DFT results

RPBE//rev-vdW-DF2 gives MoBr4* → MoBr3* + Br* on Mo(110) already carrying 7.1 × 10¹⁴ CH3/cm² (A = 1.12 nm²) (remark: the reactant is unbound in this method, so this means little) an activation energy (E_a) relative to the adsorbed reactant state of 0.36 eV.